DFT results

ordered In1.5Al0.5S3 (#8), shear strain of +1.2% between the [100] and [010] directions / HSE06+D3(BJ) (remark: doubtful: the cells may differ in a second way, such as a distortion that only some of them made, so their differences needn't come from the stated change) / lowest optical phonon at the zone centre (negative if imaginary): 24.17 cm⁻¹
VP2 (#12), uniaxial strain ε = -0.8% along [001] / r2SCAN / lowest optical phonon at the zone centre (negative if imaginary): 222.9 cm⁻¹
Ni3Rh (#221) / HSE06 / density of states within about 0.2 eV of the Fermi level: 0.346 states/eV per atom / spin polarisation near the Fermi level: -52.67 % / shear modulus (Hill average): 91.27 GPa / Young's modulus (Hill average): 233.6 GPa / elastic constant C11: 218.5 GPa / elastic constant C12: 155.7 GPa
Sc2Te (#139), ε_biax = +1.5% in the (001) plane / PET-OMat-S (machine-learned potential) (remark: without LO-TO splitting) / highest zone-center phonon frequency: 263 cm⁻¹